DFT results

H at an interstitial site in amorphous In-Si-Zn oxide (In:Si:Zn = 3:1:2 at. ratio), 145-atom supercell, sample 4, EF at the CBM, referenced to ½H₂ | HISS (remark: a learned potential made the glass; not checked against measurements) | defect formation energy at the lowest-energy site, q = +1 -0.62 eV | E_form at the most stable site (q = -1, hydride only for q = -1) 0.06 eV
interstitial H in amorphous In-Sn oxide (In:Sn = 9:1), mean over samples, Fermi level at the conduction band minimum, against ½H2 | HISS (remark: a learned potential made the glass; not checked against measurements) | defect formation energy at the lowest-energy site, q = +1 -1.31 eV | E_form at the most stable site (q = -1, hydride only for q = -1) 0.89 eV
O-site vacancy in the amorphous phase of In₂O₃, 180-atom supercell, sample 2, EF at the CBM, referenced to ½O₂ | DD-PBE0 (remark: a learned potential made the glass; not checked against measurements) | defect formation energy at the lowest-energy site, q = +2 1.24 eV
H at an interstitial site in amorphous In-Al-Zn oxide (In:Al:Zn = 3:1:2 at. ratio), 154-atom supercell, sample 1, EF at the CBM, referenced to ½H₂ | HISS (remark: a learned potential made the glass; not checked against measurements) | defect formation energy at the lowest-energy site, q = +1 -0.82 eV | E_form at the most stable site (q = -1, hydride only for q = -1) 0.11 eV